| Formula | Symmetry | System | Theory | Remark | Result |
|---|---|---|---|---|---|
| Hf3 N7 Zr4 | R3 | P_N defect (site 2 of 3), 1 in 14 | HSE06 | - | substitution energy 3.10 eV |
| Co1 Cu1 Sn6 | R-3 | (10-10) surface plane, 5.3 Å film | HSE06 | doubtful: it includes the strain energy of another functional's geometry | surface energy 0.47 J/m2 |
| L12 MnPt3 | - | Al_Mn defect, 1 in 8 | GGA-PBEsol | - | substitution energy -1.55 eV |
| Br2 I4 K1 Nb1 Rb1 | C2 | - | vdW-DF3-opt2 | doubtful: it includes the strain energy of another functional's geometry | formation energy -1.34 eV/atom |
| tetragonal SrTiO3 | I4/mcm | K substituting for Sr, 1 in 8 | r²SCAN | - | substitution energy 4.76 eV |
| AlB2-type CrB2 | - | Zr_Cr defect, 1 in 8 | r²SCAN | - | density of states within about 0.4 eV of the Fermi level 0.327 states/eV per atom; spin polarisation near the Fermi level 57.49 %; net spin moment of the cell 14.22 μB; largest spin moment on one atom 2.172 μB |
| Fe1 La1 Mn1 Si2 | I-4m2 | (100) surface plane, 7.9 Å film | HSEsol | - | density of states within about 0.2 eV of the Fermi level 0.367 states/eV per atom; spin polarisation near the Fermi level 7.48 %; largest spin moment on one atom 3.922 μB |
| Cr1 Mn2 Ni1 | P4/mmm | - | GGA-PBEsol | doubtful | formation energy 0.05 eV/atom |
| Co3 Fe5 Pt8 | Pm | neutral Co_Fe defect (site 4 of 5), 32-atom cell, from the pure elements | GGA-PBEsol | - | formation energy 0.32 eV |
| Pt5 Ti1 | Cmmm | (100) surface plane, 9.7 Å film | HSE06 | - | work function 5.09 eV |
| CaTiNbIr2 | I-4m2 | Ba substituting for Ca, 1 in 5 | PET-OMAD-S (machine-learned potential) | - | substitution energy 0.89 eV |
| Br1 I1 K2 O6 | R3m | - | HSE06@PBE | - | calculated band gap 4.26 eV |
| C14 Laves phase KNa2 | - | (10-10) surface plane, 19.0 Å film | HSE06 | - | density of states within about 0.2 eV of the Fermi level 0.470 states/eV per atom |
| S1 Se1 Te1 Zn3 | Imm2 | (100) surface plane, 8.1 Å film | LDA | doubtful: it includes the strain energy of another functional's geometry | surface energy 0.54 J/m2 |
| Cl1 La1 Nb2 O7 Rb2 | P4/mmm | N_O defect (6-fold site), 14.3% N | r²SCAN | - | lattice constant a 3.885 Å; lattice constant c 15.23 Å; mean distance from the doped site to its 2 nearest neighbours 2.353 Å; change in volume per atom 0.997 % |
| La2Ni2In | P4/mbm | (100) surface, 3.8 Å film | r²SCAN | - | density of states within about 0.2 eV of the Fermi level 0.664 states/eV per atom |